With HSE06 + Boltzmann transport with a constant relaxation time, we obtain for Lu2Pd2Pb (space group P4/mbm) (r2SCAN-relaxed structure) (remark: the same calculation in r2SCAN missed its lab check on Hall coefficients for a constant mean free path) an ordinary weak-field Hall coefficient at 295 K (negative if electron-like) (field along a) of 1.38 ×10⁻¹⁰ m³/C, an ordinary weak-field Hall coefficient at 295 K (negative if electron-like) (field along c) of -1.05 ×10⁻¹⁰ m³/C and an ordinary weak-field Hall coefficient at 295 K (negative if electron-like) (averaged over directions) of 0.570 ×10⁻¹⁰ m³/C.
Calculations on Pd5ZnP (space group P4/mmm) (r2SCAN-relaxed structure) with PBEsol + Boltzmann transport with a constant mean free path (remark: the same calculation in r2SCAN missed its lab check) yield an ordinary weak-field Hall coefficient at 295 K (negative if electron-like) (field along a) of 3.65 ×10⁻¹⁰ m³/C, an ordinary weak-field Hall coefficient at 295 K (negative if electron-like) (field along c) of 1.94 ×10⁻¹⁰ m³/C and an ordinary weak-field Hall coefficient at 295 K (negative if electron-like) (averaged over directions) of 3.08 ×10⁻¹⁰ m³/C.
Calculations on Lu2NiSn6 (space group Cmmm) (r2SCAN structure, axes a < c < b) with r2SCAN + Boltzmann transport with a constant mean free path (remark: this method missed its lab check; a component's sign depends on the scattering that is assumed; so anisotropic that a polycrystal's value can lie far from the mean) yield an ordinary weak-field Hall coefficient at 295 K (negative if electron-like) (field along a) of 5.50 ×10⁻¹⁰ m³/C, an ordinary weak-field Hall coefficient at 295 K (negative if electron-like) (field along b) of 1.69 ×10⁻¹⁰ m³/C, an ordinary weak-field Hall coefficient at 295 K (negative if electron-like) (field along c) of 4.13 ×10⁻¹⁰ m³/C and an ordinary weak-field Hall coefficient at 295 K (negative if electron-like) (averaged over directions) of 3.77 ×10⁻¹⁰ m³/C.
With r2SCAN + Boltzmann transport with a constant mean free path, we obtain for TiCu4 (space group Pnma) (r²SCAN geometry, b < a < c setting) (remark: this method missed its lab check; a component's sign depends on the scattering that is assumed; the bands' parts of the mean Hall coefficient nearly cancel, so unequal scattering could change even its sign) an ordinary weak-field Hall coefficient at 295 K (negative if electron-like) (field along a) of -1.51 ×10⁻¹⁰ m³/C, an ordinary weak-field Hall coefficient at 295 K (negative if electron-like) (field along b) of 0.772 ×10⁻¹⁰ m³/C, an ordinary weak-field Hall coefficient at 295 K (negative if electron-like) (field along c) of 0.508 ×10⁻¹⁰ m³/C and an ordinary weak-field Hall coefficient at 295 K (negative if electron-like) (averaged over directions) of -0.078 ×10⁻¹⁰ m³/C.
Calculations on CaZnSn (space group P63mc) (r2SCAN structure) with PBEsol + Boltzmann transport with a constant mean free path (remark: the same calculation in r2SCAN missed its lab check; the mean Hall coefficient's sign depends on the scattering that is assumed) yield an ordinary weak-field Hall coefficient at 295 K (negative if electron-like) (field along a) of -1.44 ×10⁻¹⁰ m³/C, an ordinary weak-field Hall coefficient at 295 K (negative if electron-like) (field along c) of -12.5 ×10⁻¹⁰ m³/C and an ordinary weak-field Hall coefficient at 295 K (negative if electron-like) (averaged over directions) of -5.12 ×10⁻¹⁰ m³/C.
Calculations on ScAuAl (space group P-62c) (r2SCAN-relaxed structure) with LAK + Boltzmann transport with a constant relaxation time (remark: the same calculation in r2SCAN missed its lab check on Hall coefficients for a constant mean free path; so anisotropic that a polycrystal's value can lie far from the mean) yield an ordinary weak-field Hall coefficient at 295 K (negative if electron-like) (field along a) of 2.98 ×10⁻¹⁰ m³/C, an ordinary weak-field Hall coefficient at 295 K (negative if electron-like) (field along c) of 40.1 ×10⁻¹⁰ m³/C and an ordinary weak-field Hall coefficient at 295 K (negative if electron-like) (averaged over directions) of 15.4 ×10⁻¹⁰ m³/C.
With HSE06 + Boltzmann transport with a constant relaxation time, we obtain for Ca5Au2 (space group C2/c) (r2SCAN-optimized geometry with lattice parameters b < c < a) (remark: the same calculation in r2SCAN missed its lab check on Hall coefficients for a constant mean free path; the mean Hall coefficient's sign depends on the scattering that is assumed) an ordinary weak-field Hall coefficient at 295 K (negative if electron-like) (averaged over directions) of -1.41 ×10⁻¹⁰ m³/C.
Calculations on HfRh3B (space group Pm-3m) (r2SCAN-relaxed structure) with LAK + Boltzmann transport with a constant mean free path (remark: the same calculation in r2SCAN missed its lab check; its Fermi surface is small, so slight doping could change this greatly; it has a gap, or nearly one, in some functional, so may be no metal; the mean Hall coefficient's sign depends on the scattering that is assumed) yield an ordinary weak-field Hall coefficient at 295 K (negative if electron-like) of -289 ×10⁻¹⁰ m³/C.
Calculations on Y2Cu2In (space group P4/mbm) (r2SCAN-relaxed structure) with LAK + Boltzmann transport with a constant relaxation time (remark: the same calculation in r2SCAN missed its lab check on Hall coefficients for a constant mean free path) yield an ordinary weak-field Hall coefficient at 295 K (negative if electron-like) (field along a) of 2.05 ×10⁻¹⁰ m³/C, an ordinary weak-field Hall coefficient at 295 K (negative if electron-like) (field along c) of 4.16 ×10⁻¹⁰ m³/C and an ordinary weak-field Hall coefficient at 295 K (negative if electron-like) (averaged over directions) of 2.75 ×10⁻¹⁰ m³/C.
With r2SCAN + Boltzmann transport with a constant relaxation time, we obtain for Pt5GaP (space group P4/mmm) (r2SCAN structure) (remark: this method missed its lab check on Hall coefficients for a constant mean free path; the lattice has imaginary phonons at 295 K in one or more functionals; a component's sign depends on the scattering that is assumed) an ordinary weak-field Hall coefficient at 295 K (negative if electron-like) (field along a) of 8.52 ×10⁻¹⁰ m³/C, an ordinary weak-field Hall coefficient at 295 K (negative if electron-like) (field along c) of 10.9 ×10⁻¹⁰ m³/C and an ordinary weak-field Hall coefficient at 295 K (negative if electron-like) (averaged over directions) of 9.32 ×10⁻¹⁰ m³/C.
Calculations on LiAg2Ge (space group Fm-3m) (r2SCAN-relaxed structure) with PBEsol + Boltzmann transport with a constant relaxation time (remark: the same calculation in r2SCAN missed its lab check on Hall coefficients for a constant mean free path) yield an ordinary weak-field Hall coefficient at 295 K (negative if electron-like) of 1.72 ×10⁻¹⁰ m³/C.
Calculations on zirconium diarsenide (space group Pnma) (r²SCAN geometry, b < a < c setting) with r2SCAN + spin-orbit coupling + Boltzmann transport with a constant relaxation time (remark: the same calculation in r2SCAN missed its lab check on Hall coefficients for a constant mean free path; the mean Hall coefficient's sign depends on the scattering that is assumed; so anisotropic that a polycrystal's value can lie far from the mean) yield an ordinary weak-field Hall coefficient at 295 K (negative if electron-like) (field along a) of 47.6 ×10⁻¹⁰ m³/C, an ordinary weak-field Hall coefficient at 295 K (negative if electron-like) (field along b) of -32.1 ×10⁻¹⁰ m³/C, an ordinary weak-field Hall coefficient at 295 K (negative if electron-like) (field along c) of 6.61 ×10⁻¹⁰ m³/C and an ordinary weak-field Hall coefficient at 295 K (negative if electron-like) (averaged over directions) of 7.38 ×10⁻¹⁰ m³/C.